Computed values

formula, space group, functional, avg. Bader charge (Ca) [e], avg. Bader charge (Cu) [e], avg. Bader charge (Al) [e]
intermetallic CaCu4Al8, #139, r2SCAN, 1.27, -1.46, 0.57